First-principles data

gaseous W(PF3)4, name: tetrakis(trifluorophosphine)tungsten by ωB97M-V//ωB97X-D3(BJ) (remark: not checked against measurements) => vertical IP 8.67 eV, adiabatic IP 8.07 eV, vertical first electron affinity 2.19 eV, AEA 2.55 eV, anion VDE 2.87 eV
gaseous ScCl3(py), name: trichloro(pyridine)scandium by ωB97M-V//ωB97X-D3(BJ) (remark: not checked against measurements) => vertical IP 10.64 eV, adiabatic IP 9.74 eV, vertical first electron affinity 0.93 eV, AEA 1.46 eV, anion VDE 1.80 eV
gaseous Co(CO)2(NO)(py), name: dicarbonyl(nitrosyl)(pyridine)cobalt by r2SCAN-D4//ωB97X-D3(BJ) (remark: not checked against measurements) => vertical IP 7.29 eV, adiabatic IP 7.10 eV, vertical first electron affinity 0.54 eV, EA (adiabatic, anion made up of loosely associated fragments) 1.13 eV
gaseous BCpMe2, name: (cyclopentadienyl)dimethylborane by B2GP-PLYP-D3(BJ)//ωB97X-D3(BJ) (remark: not checked against measurements) => vertical IP 8.40 eV, adiabatic IP 8.05 eV, AEA -0.07 eV, anion VDE 0.55 eV